First-principles data

Langmuir–Hinshelwood step MoI<sub>4</sub>* + Si* → MoI<sub>3</sub>* + SiI* on Si-precovered (16.9 Si per nm²), Si-terminated tetragonal MoSi<sub>2</sub>(112), lateral cell area: 1.24 nm² / rev-vdW-DF2 (remark: the layer has a lower arrangement that the search missed; the barrier may be too high, as the path starts above the reactants' lowest state; the surface itself rearranges; the layer rearranges into a lower form than its reference) / Mo–I distance in the transition state, breaking bond 3.91 Å / iodine-silicon distance in the activated complex (bond being formed) 2.67 Å / magnitude of the TS imaginary frequency with the slab atoms held fixed 30 cm⁻¹ / net charge on the adsorbate at the saddle point (Bader partitioning) -0.54 e / zero-point energy correction to the forward activation energy -0.01 eV